Calculated properties

Q: What does HSE06 give for the Cd1 Pb2 S5 Sn2(11-20) surface [R-3m] (thickness t = 4.1 Å)?
A: The calculated band-gap energy is 2.27 eV.

Q: What does v2-sregTM give for the Al1 La1 Mg1 Y1(110) surface [F-43m] (thickness t = 5.3 Å)?
A: The calculated band-gap energy is 0.00 eV.

Task: estimate the PBEsol+DMFT result for neutral antisite phosphorus on the nickel sublattice in Hf1 Ni4 P2 [P4<sub>2</sub>/mnm] (28-atom simulation cell).
Answer: maximum long-time d-shell magnetic moment in the paramagnetic phase 0.063 μB and maximum equal-time d-shell moment 0.998 μB

Task: estimate the PBEsol+DMFT result for cobalt on the manganese site in Mn1 Rb2 Se2 [Ibam] (1 of 6 replaced) (remark: not the ground state).
Answer: maximum long-time d-shell magnetic moment in the paramagnetic phase 4.784 μB and maximum equal-time d-shell moment 4.806 μB

Q: What does r²SCAN give for cadmium on the iron site (next to 8 Fe) in D03 triiron aluminide (1 of 24 replaced) (remark: doubtful)?
A: The ΔE<sub>sub</sub> is 1.88 eV.

Task: estimate the vdW-DF-cx result for a 2D form of Cr1 Cu2 Se4 [P-42m] (2 monolayers).
Answer: ionisation energy 4.97 eV

Task: estimate the r²SCAN result for the neutral silicon vacancy (site 2 of 5) in C3 Ge1 Si8 [Pmm2] (48-atom simulation cell, with respect to the elemental phases).
Answer: defect formation energy 1.02 eV

Task: estimate the PBEsol result for the (001) surface of Y2OS2 [P21/c] (13.4 Å film).
Answer: calculated band-gap energy 2.43 eV

Task: estimate the rMS-RPBEl result for AgBiF4 [P4/mmm].
Answer: V/N 16.2 Å³/atom

Q: What does TASK give for the Ag1 Ca1 La1 Te3(010) surface [P2<sub>1</sub>/m] (thickness t = 6.5 Å)?
A: The electron affinity (EA) is 3.07 eV.

Q: What does PET-OMAD-S (machine-learned potential) give for a neutral Nb vacancy (site 3 of 4) in Nb7Mo [P4/mmm] (32-atom cell, Nb-rich)?
A: The defect formation energy is 2.60 eV.

Task: estimate the PBEsol result for O8 Pd3 Zn2 [C2/m].
Answer: speed of sound (shear waves, polycrystal) 2.056 km/s and Debye temperature derived from elastic moduli 310.3 K

Q: What does HISS give for sodium on the calcium site in Ca1 Hf1 Pd6 [P4/mmm] (1 of 4 replaced)?
A: The electronic DOS in a window of about ±0.4 eV centered on the Fermi energy is 0.255 states/eV per atom.

Q: What does LDA give for the (010) surface of Cu2SiTe3 [Cc] (12.5 Å film) (remark: doubtful)?
A: The vacuum work function is 5.01 eV.

Q: What does PBEsol give for Al2 C3 N1 O2 Ti8 [Cm]?
A: The V/N is 11.5 Å³/atom.

Task: estimate the PBEsol result for C2 In2 Ta1 Ti3 [P3m1].
Answer: elastic stiffness constant C<sub>33</sub> 268.3 GPa, elastic stiffness constant C<sub>44</sub> 102.8 GPa, VRH Poisson's ratio 0.217, longitudinal sound speed in the polycrystalline material 6.013 km/s, speed of sound (shear waves, polycrystal) 3.614 km/s and Debye temperature derived from elastic moduli 485.1 K